Computed values

1. amorphous InGaZnO4, O atom (bonded to 2 Ga and 1 Zn; 3.37 Å from the defect) at an O vacancy (charge +2; the missing O was bonded to 2 In and 1 Zn; nearest metals In at 2.0 Å, In at 2.1 Å, Zn at 2.8 Å, Zn at 3.5 Å and Ga at 3.6 Å): HSE06 on r²SCAN geometries (remark: such values missed their lab check; a learned potential made the glass; includes a lasting rearrangement of the glass) ¹⁷O QCC (C_Q) 5.80 MHz